DFT results

- a-InGaO (In:Ga = 1:5), Ga atom (bonded to 4 O; to 5 O without the defect; 2.16 Å from the defect) at an O vacancy (charge 0; the missing O was bonded to 3 Ga; nearest metals Ga at 1.9 Å, Ga at 2.2 Å, Ga at 2.4 Å, Ga at 2.6 Å and Ga at 3.9 Å): r²SCAN (remark: not checked against measurements; a learned potential made the glass; with the core hole its sign may differ) ΔEB(Ga 1s, initial state) with respect to the pristine-film Ga average -0.27 eV, initial-state Ga 1s core-level shift (CLS) from the same atom's binding energy in the pristine structure 0.23 eV
- a-GaZnO (Ga:Zn = 1:5), Ga atom (bonded to 4 O; 3.50 Å from the defect) at interstitial H (charge -1; as H on metal; nearest metals Zn at 1.6 Å, Zn at 1.8 Å, Zn at 3.1 Å, Zn at 3.2 Å and Ga at 3.3 Å): r²SCAN (remark: not checked against measurements; a learned potential made the glass; usually not the lowest form at this charge; without the cell's charged background, about 0.2 eV higher per unit of positive charge; with the core hole its sign may differ) ΔEB(Ga 1s, initial state) with respect to the pristine-film Ga average 0.20 eV, initial-state Ga 1s core-level shift (CLS) from the same atom's binding energy in the pristine structure 0.03 eV
- a-InGaO (In:Ga = 1:2), Ga atom (bonded to 4 O; 2.63 Å from the defect) at an O vacancy (charge 0; the missing O was bonded to 3 Ga; nearest metals Ga at 1.5 Å, Ga at 1.6 Å, Ga at 2.6 Å, In at 3.1 Å and Ga at 3.4 Å): r²SCAN (remark: not checked against measurements; a learned potential made the glass; with the core hole its sign may differ) ΔEB(Ga 1s, initial state) with respect to the pristine-film Ga average 0.01 eV, initial-state Ga 1s core-level shift (CLS) from the same atom's binding energy in the pristine structure -0.18 eV
- amorphous InGaZnO4 with a low mass density of 4.75 g cm⁻³, Ga atom (bonded to 4 O; 3.30 Å from the defect) at an O vacancy with one H 4.1 Å away (charge +1; as H on metal; the missing O was bonded to 2 Ga and 1 Zn; the metals nearest to the vacant site are Zn at 2.0 Å, Ga at 2.5 Å, Ga at 3.3 Å, In at 3.6 Å and In at 3.7 Å): r²SCAN (remark: not checked against measurements; a learned potential made the glass; includes a lasting rearrangement of the glass; without the cell's charged background, about 0.2 eV higher per unit of positive charge; with the core hole its sign may differ) ΔEB(Ga 1s, initial state) with respect to the pristine-film Ga average 0.41 eV, initial-state Ga 1s core-level shift (CLS) from the same atom's binding energy in the pristine structure -0.05 eV
- In-Ga-Zn oxide (amorphous, 2:3:1 metal atomic ratio), Ga atom (bonded to 4 O; 2.68 Å from the defect) at interstitial H (charge -1; as a hydroxyl; nearest metals Zn at 2.3 Å, Zn at 2.4 Å, In at 2.6 Å, Ga at 2.6 Å and Ga at 2.7 Å): r²SCAN (remark: not checked against measurements; a learned potential made the glass; metals trap two of the electrons, and in HSE06 such forms are almost never as stable as charge +1; includes a lasting rearrangement of the glass; without the cell's charged background, about 0.2 eV higher per unit of positive charge; with the core hole its sign may differ) ΔEB(Ga 1s, initial state) with respect to the pristine-film Ga average 0.08 eV, initial-state Ga 1s core-level shift (CLS) from the same atom's binding energy in the pristine structure 0.36 eV
- a-InGaO (In:Ga = 3:1), Ga atom (bonded to 4 O; 3.95 Å from the defect) at interstitial H (charge -1; as H on metal; nearest metals In at 1.8 Å, In at 1.9 Å, Ga at 2.8 Å, In at 3.1 Å and In at 3.4 Å): r²SCAN (remark: not checked against measurements; a learned potential made the glass; usually not the lowest form at this charge; without the cell's charged background, about 0.2 eV higher per unit of positive charge; with the core hole its sign may differ) ΔEB(Ga 1s, initial state) with respect to the pristine-film Ga average 0.17 eV, initial-state Ga 1s core-level shift (CLS) from the same atom's binding energy in the pristine structure 0.00 eV
- a-GaZnO (Ga:Zn = 2:1), Ga atom (bonded to 4 O; 3.10 Å from the defect) at an O vacancy holding two H (charge +2; as one H on metal and a hydroxyl; the missing O was bonded to 2 Ga and 1 Zn; nearest metals Zn at 1.7 Å, Ga at 1.8 Å, Ga at 3.1 Å, Ga at 3.3 Å and Ga at 3.3 Å): r²SCAN (remark: not checked against measurements; a learned potential made the glass; includes a lasting rearrangement of the glass; without the cell's charged background, about 0.2 eV higher per unit of positive charge; with the core hole its sign may differ) ΔEB(Ga 1s, initial state) with respect to the pristine-film Ga average 0.67 eV, initial-state Ga 1s core-level shift (CLS) from the same atom's binding energy in the pristine structure -0.02 eV
- In-Ga-Zn oxide (amorphous, 1:2:1 metal atomic ratio), Ga atom (bonded to 4 O and 1 H; to 5 O without the defect; 1.98 Å from the defect) at an O vacancy with one H 2.4 Å away (charge -1; as H on metal; the missing O was bonded to 3 Ga; the metals nearest to the vacant site are Ga at 1.4 Å, Zn at 2.0 Å, Ga at 2.3 Å, Zn at 3.0 Å and Ga at 3.2 Å): r²SCAN (remark: not checked against measurements; a learned potential made the glass; metals trap two of the electrons, and in HSE06 such forms are almost never as stable as charge +1; without the cell's charged background, about 0.2 eV higher per unit of positive charge; with the core hole its sign may differ) ΔEB(Ga 1s, initial state) with respect to the pristine-film Ga average 0.07 eV, initial-state Ga 1s core-level shift (CLS) from the same atom's binding energy in the pristine structure 0.28 eV
- amorphous In-Ga-Zn oxide (In:Ga:Zn = 4:1:1), Ga atom (bonded to 5 O; 3.02 Å from the defect) at an O vacancy with one H 4.1 Å away (charge -1; as H on metal; the missing O was bonded to 3 In and 1 Ga; the metals nearest to the vacant site are In at 1.6 Å, In at 1.7 Å, In at 2.5 Å, In at 3.3 Å and In at 3.4 Å): r²SCAN (remark: not checked against measurements; a learned potential made the glass; it may ionize in a larger cell; metals trap two of the electrons, and in HSE06 such forms are almost never as stable as charge +1; without the cell's charged background, about 0.2 eV higher per unit of positive charge; with the core hole its sign may differ) ΔEB(Ga 1s, initial state) with respect to the pristine-film Ga average 0.27 eV, initial-state Ga 1s core-level shift (CLS) from the same atom's binding energy in the pristine structure 0.02 eV
- a-InGaO (In:Ga = 2:1), Ga atom (bonded to 5 O; 3.13 Å from the defect) at interstitial H (charge -1; as a hydroxyl; nearest metals Ga at 2.4 Å, In at 2.5 Å, In at 2.7 Å, In at 2.7 Å and In at 2.8 Å): r²SCAN (remark: not checked against measurements; a learned potential made the glass; metals trap two of the electrons, and in HSE06 such forms are almost never as stable as charge +1; without the cell's charged background, about 0.2 eV higher per unit of positive charge; with the core hole its sign may differ) ΔEB(Ga 1s, initial state) with respect to the pristine-film Ga average 0.09 eV, initial-state Ga 1s core-level shift (CLS) from the same atom's binding energy in the pristine structure 0.09 eV
- a-GaZnO (Ga:Zn = 5:1), Ga atom (bonded to 4 O; to 5 O without the defect; 2.32 Å from the defect) at an O vacancy (charge +2; the missing O was bonded to 3 Ga; nearest metals Ga at 2.3 Å, Ga at 2.3 Å, Ga at 2.9 Å, Ga at 3.0 Å and Zn at 3.3 Å): r²SCAN (remark: not checked against measurements; a learned potential made the glass; includes a lasting rearrangement of the glass; without the cell's charged background, about 0.2 eV higher per unit of positive charge; with the core hole its sign may differ) ΔEB(Ga 1s, initial state) with respect to the pristine-film Ga average 0.64 eV, initial-state Ga 1s core-level shift (CLS) from the same atom's binding energy in the pristine structure 0.35 eV
- In-Ga-Zn oxide (amorphous, 1:1:2 metal atomic ratio), Ga atom (bonded to 4 O and 1 H; to 4 O without the defect; 1.72 Å from the defect) at an O vacancy holding one H (charge -1; as H on metal; the missing O was bonded to 1 In, 1 Ga and 2 Zn; nearest metals In at 1.6 Å, Ga at 1.6 Å, Zn at 2.5 Å, Ga at 2.9 Å and Zn at 2.9 Å): r²SCAN (remark: not checked against measurements; a learned potential made the glass; metals trap two of the electrons, and in HSE06 such forms are almost never as stable as charge +1; without the cell's charged background, about 0.2 eV higher per unit of positive charge; with the core hole its sign may differ) ΔEB(Ga 1s, initial state) with respect to the pristine-film Ga average -0.14 eV, initial-state Ga 1s core-level shift (CLS) from the same atom's binding energy in the pristine structure -0.38 eV
- In-Ga-Zn oxide (amorphous, 1:3:2 metal atomic ratio), Ga atom (bonded to 4 O; 3.06 Å from the defect) at interstitial H (charge -1; as H on metal; nearest metals Zn at 1.8 Å, In at 2.0 Å, Zn at 2.0 Å, Ga at 3.1 Å and Zn at 3.6 Å): r²SCAN (remark: not checked against measurements; a learned potential made the glass; usually not the lowest form at this charge; includes a lasting rearrangement of the glass; without the cell's charged background, about 0.2 eV higher per unit of positive charge; with the core hole its sign may differ) ΔEB(Ga 1s, initial state) with respect to the pristine-film Ga average -0.18 eV, initial-state Ga 1s core-level shift (CLS) from the same atom's binding energy in the pristine structure 0.07 eV
- In-Ga-Zn oxide (amorphous, 1:4:1 metal atomic ratio), Ga atom (bonded to 4 O; 3.72 Å from the defect) at an O vacancy holding one H (charge -1; as H on metal; the missing O was bonded to 1 In and 2 Ga; nearest metals In at 1.8 Å, Ga at 1.8 Å, Ga at 2.4 Å, Ga at 3.2 Å and Ga at 3.3 Å): r²SCAN (remark: not checked against measurements; a learned potential made the glass; metals trap two of the electrons, and in HSE06 such forms are almost never as stable as charge +1; without the cell's charged background, about 0.2 eV higher per unit of positive charge; with the core hole its sign may differ) ΔEB(Ga 1s, initial state) with respect to the pristine-film Ga average -0.06 eV, initial-state Ga 1s core-level shift (CLS) from the same atom's binding energy in the pristine structure -0.01 eV
- a-GaZnO (Ga:Zn = 1:1), Ga atom (bonded to 4 O; 3.24 Å from the defect) at an O vacancy (charge +2; the missing O was bonded to 1 Ga and 3 Zn; nearest metals Ga at 2.1 Å, Zn at 2.7 Å, Zn at 2.8 Å, Zn at 2.9 Å and Ga at 3.2 Å): r²SCAN (remark: not checked against measurements; a learned potential made the glass; includes a lasting rearrangement of the glass; without the cell's charged background, about 0.2 eV higher per unit of positive charge; with the core hole its sign may differ) ΔEB(Ga 1s, initial state) with respect to the pristine-film Ga average -0.04 eV, initial-state Ga 1s core-level shift (CLS) from the same atom's binding energy in the pristine structure 0.14 eV
- amorphous In-Ga-Zn oxide (In:Ga:Zn = 3:2:1), Ga atom (bonded to 5 O; 2.29 Å from the defect) at an O vacancy (charge +2; the missing O was bonded to 1 In, 2 Ga and 1 Zn; nearest metals In at 2.3 Å, Ga at 2.3 Å, Ga at 2.4 Å, Zn at 2.9 Å and Ga at 3.0 Å): r²SCAN (remark: not checked against measurements; a learned potential made the glass; without the cell's charged background, about 0.2 eV higher per unit of positive charge; with the core hole its sign may differ) ΔEB(Ga 1s, initial state) with respect to the pristine-film Ga average 0.32 eV, initial-state Ga 1s core-level shift (CLS) from the same atom's binding energy in the pristine structure 0.25 eV
- In-Ga-Zn oxide (amorphous, 3:1:2 metal atomic ratio), Ga atom (bonded to 4 O; 2.34 Å from the defect) at interstitial H (charge -1; as a hydroxyl; nearest metals Ga at 2.3 Å, Zn at 2.5 Å, In at 2.6 Å, In at 2.8 Å and Zn at 2.8 Å): r²SCAN (remark: not checked against measurements; a learned potential made the glass; it may ionize in a larger cell; metals trap two of the electrons, and in HSE06 such forms are almost never as stable as charge +1; without the cell's charged background, about 0.2 eV higher per unit of positive charge; with the core hole its sign may differ) ΔEB(Ga 1s, initial state) with respect to the pristine-film Ga average 0.27 eV, initial-state Ga 1s core-level shift (CLS) from the same atom's binding energy in the pristine structure 0.22 eV
- amorphous In-Ga oxide (In:Ga = 1:1), Ga atom (bonded to 4 O; 2.66 Å from the defect) at interstitial H (charge -1; as H on metal; nearest metals Ga at 1.6 Å, In at 2.0 Å, Ga at 2.7 Å, In at 2.7 Å and Ga at 3.3 Å): r²SCAN (remark: not checked against measurements; a learned potential made the glass; usually not the lowest form at this charge; without the cell's charged background, about 0.2 eV higher per unit of positive charge; with the core hole its sign may differ) ΔEB(Ga 1s, initial state) with respect to the pristine-film Ga average -0.04 eV, initial-state Ga 1s core-level shift (CLS) from the same atom's binding energy in the pristine structure -0.03 eV
- amorphous Ga2O3 (a-Ga2O3), Ga atom (bonded to 3 O and 1 H; to 4 O without the defect; 1.75 Å from the defect) at an O vacancy holding two H (charge 0; as two H on metals; the missing O was bonded to 3 Ga; nearest metals Ga at 1.8 Å, Ga at 1.9 Å, Ga at 2.0 Å, Ga at 2.8 Å and Ga at 3.2 Å): r²SCAN (remark: not checked against measurements; a learned potential made the glass; with the core hole its sign may differ) ΔEB(Ga 1s, initial state) with respect to the pristine-film Ga average 0.29 eV, initial-state Ga 1s core-level shift (CLS) from the same atom's binding energy in the pristine structure 0.53 eV
- In-Ga-Zn oxide (amorphous, 2:1:2 metal atomic ratio), Ga atom (bonded to 4 O; 3.65 Å from the defect) at interstitial H (charge -1; as H on metal; nearest metals Ga at 1.7 Å, In at 1.8 Å, Zn at 3.0 Å, In at 3.0 Å and Zn at 3.1 Å): r²SCAN (remark: not checked against measurements; a learned potential made the glass; usually not the lowest form at this charge; includes a lasting rearrangement of the glass; without the cell's charged background, about 0.2 eV higher per unit of positive charge; with the core hole its sign may differ) ΔEB(Ga 1s, initial state) with respect to the pristine-film Ga average -0.41 eV, initial-state Ga 1s core-level shift (CLS) from the same atom's binding energy in the pristine structure 0.21 eV
- In-Ga-Zn oxide (amorphous, 10:1:1 metal atomic ratio), Ga atom (bonded to 5 O; 3.90 Å from the defect) at an O vacancy with one H 2.7 Å away (charge -1; as H on metal; the missing O was bonded to 3 In; the metals nearest to the vacant site are Ga at 1.6 Å, In at 2.1 Å, In at 2.1 Å, In at 2.2 Å and In at 3.9 Å): r²SCAN (remark: not checked against measurements; a learned potential made the glass; it may ionize in a larger cell; metals trap two of the electrons, and in HSE06 such forms are almost never as stable as charge +1; without the cell's charged background, about 0.2 eV higher per unit of positive charge; with the core hole its sign may differ) ΔEB(Ga 1s, initial state) with respect to the pristine-film Ga average 0.10 eV, initial-state Ga 1s core-level shift (CLS) from the same atom's binding energy in the pristine structure 0.11 eV
- a-GaZnO (Ga:Zn = 1:2), Ga atom (bonded to 4 O; 2.60 Å from the defect) at an O vacancy (charge +2; the missing O was bonded to 2 Ga and 2 Zn; nearest metals Zn at 2.1 Å, Ga at 2.5 Å, Ga at 2.6 Å, Ga at 2.6 Å and Zn at 2.7 Å): r²SCAN (remark: not checked against measurements; a learned potential made the glass; without the cell's charged background, about 0.2 eV higher per unit of positive charge; with the core hole its sign may differ) ΔEB(Ga 1s, initial state) with respect to the pristine-film Ga average -0.36 eV, initial-state Ga 1s core-level shift (CLS) from the same atom's binding energy in the pristine structure -0.25 eV